Computed values

Rh₂ZrSi (rhodium zirconium silicide) in Cmcm was studied in r2SCAN, where its reflectivity for light of wavelength 450 nm equals 51 %, its reflectivity for light of wavelength 550 nm equals 54 %, its reflectivity for light of wavelength 633 nm equals 55 % and its reflectivity for light of wavelength 650 nm equals 55 %.
Within r²SCAN+rVV10, KInThBr₆ (potassium indium thorium bromide) in P3̄1c is found to have an average K Bader charge of 0.86 e, an average In Bader charge of 0.76 e, an average Th Bader charge of 2.45 e and an average Br Bader charge of -0.68 e.
ScTe₃ (scandium telluride) in Cmcm was studied in r²SCAN+rVV10, where its formation energy equals -0.81 eV per atom.
Within r2SCAN, CoNi₂B (cobalt nickel boride) in Cmcm is found to have a formation energy of -0.14 eV per atom.